DFT results

Ca2Au3Ga intermetallic in Fmmm by r2SCAN -> density of states at the Fermi energy including spin-orbit interaction 0.50 per eV per atom
rubidium palladium thorium sulfide (RbPdThS3) in P2_1/m by r²SCAN+rVV10 -> density of states at the Fermi energy including spin-orbit interaction 0.13 per eV per atom
VPd2Pt5 in Pbam by r2SCAN -> density of states at the Fermi energy including spin-orbit interaction 1.00 per eV per atom
lithium cerium uranium selenide (Li3CeU3Se8) in R-3m by r²SCAN+rVV10 -> density of states at the Fermi energy including spin-orbit interaction 0.42 per eV per atom
SrAu6Al3 intermetallic in P1 by r2SCAN -> density of states at the Fermi energy including spin-orbit interaction 0.30 per eV per atom
manganese rhodium antimonide (MnRhSb) in F-43m by r2SCAN -> density of states at the Fermi energy including spin-orbit interaction 0.58 per eV per atom
vanadium tungsten germanide (V2WGe6) in C222 by r2SCAN -> density of states at the Fermi energy including spin-orbit interaction 0.25 per eV per atom
Na3U2NpN6 in C2/m by r2SCAN -> density of states at the Fermi energy including spin-orbit interaction 0.38 per eV per atom
TaVCo intermetallic in Amm2 by r2SCAN -> density of states at the Fermi energy including spin-orbit interaction 0.89 per eV per atom, atomization energy per atom with SOC 5.76 eV atom⁻¹
ScTa4Mn5 intermetallic in P4/mmm by r2SCAN -> density of states at the Fermi energy including spin-orbit interaction 0.54 per eV per atom, atomization energy per atom with SOC 5.08 eV atom⁻¹
SrPdAu in Imma by r2SCAN -> density of states at the Fermi energy including spin-orbit interaction 0.21 per eV per atom
Sc3Ni4Sn4 intermetallic in Immm by r2SCAN -> density of states at the Fermi energy including spin-orbit interaction 0.57 per eV per atom
Pu3V2N6 in I4/mmm by r2SCAN -> density of states at the Fermi energy including spin-orbit interaction 0.43 per eV per atom
Sr3Au3Ga intermetallic in C2/m by r2SCAN -> density of states at the Fermi energy including spin-orbit interaction 0.60 per eV per atom
BaAgBi3 intermetallic in Pmn2_1 by r²SCAN+rVV10 -> density of states at the Fermi energy including spin-orbit interaction 0.40 per eV per atom
HfPd5Pt6 intermetallic in P2/m by r2SCAN -> density of states at the Fermi energy including spin-orbit interaction 1.13 per eV per atom